{"compound": "Zr₅Au₃S", "space_group": "#193", "method": "r2SCAN", "net spin moment (with spin-orbit coupling) [μB per formula unit]": 0.69}
{"compound": "Mn₃In₂Sb₃O₁₄", "space_group": "#12", "method": "r2SCAN+U", "net spin moment (with spin-orbit coupling) [μB per formula unit]": 4.00}